Computed values

PBEsol run on ordered Hf0.375Zr0.5Ti0.125N [R-3m, #166] finished: density of states N(E) averaged over approximately E_F ± 0.4 eV = 0.331 states/eV per atom
r2SCAN run on VCo2Ga [Fm-3m, #225] (remark: doubtful: the average over energy may be far from the value at the Fermi level itself, and can even change the other way) finished: spin polarization near the Fermi level = 75.15 %
r²SCAN+rVV10 run on ordered Cd0.8Hg0.2S0.8Te0.2 [Imm2, #44], (100) surface plane, 6.4 Å slab finished: ionization potential (IP) = 5.34 eV
N12 run on Cu2SiSe3 [Cmc21] finished: electron effective mass m* = 0.12 m_0